According to r2SCAN, the (11-20) facet of Ge$_3$Se$_2$Sn$_2$Te$_3$ in R3m (6.3 Å film) has a surface energy of 0.3 J/m2. At the MS2 level, gallium substituting for tin (site 1 of 2) in As$_4$MgSn$_2$Zn in I-4 (1 in 10) (remark: doubtful: it includes the strain energy of another functional's geometry) shows a substitution energy of 0.3 eV. According to HSE06, the (001) surface of PtPd4Cu4 in I4/mmm (7.4 Å film) has a work function of 4.9 eV. According to SevenNet-0 (machine-learned potential), Y2Ni4GeAs3 in P-4m2 has an energy of formation of -0.8 eV/atom. According to r2SCAN, the (0001) facet of IrPt$_3$Sb$_8$ in R-3 (7.5 Å film) has a mean distance to the nearest neighbour of 2.659 Å, a distance between the film's outermost nuclei of 6.035 Å and a shortest distance between two atoms of 2.647 Å. According to r2SCAN, Al$_3$CoNiPtZr$_3$ in P3 has a density of states within about 0.4 eV of the Fermi level of 0.432 states/eV per atom. According to WC, AsLa$_2$Sb in C2/m has a density of states within about 0.4 eV of the Fermi level of 0.196 states/eV per atom. At the HSE06 level, B$_2$NbNi in Pnma shows a density of states within about 0.4 eV of the Fermi level of 0.265 states/eV per atom.